| Compound | Symmetry | System | Functional | Result |
|---|---|---|---|---|
| Ba2HfO4 | I4/mmm | (001) surface, 6.7 Å film | DFT (PBEsol) | ionization energy 3.76 eV |
| SrCa5Ag6 | P2/m | neutral Ag vacancy (next to 6 Ag, 6 Ca and 2 Sr), 24-atom cell, from the pure elements | PET-MAD-S 1.6 (machine-learned potential) | E_f 0.68 eV |
| Ni5Sc4Ca | No. 123 | (101) surface plane, 12.4 Å film | MACE-MPA-0 (machine-learned potential) | specific surface energy 1.44 J m⁻² |
| HfScN | No. 156 | - | optB88-vdW | DOS near E_F (about ±0.2 eV) 0.739 states/eV per atom; mean Fermi speed 2.679 10⁵ m/s |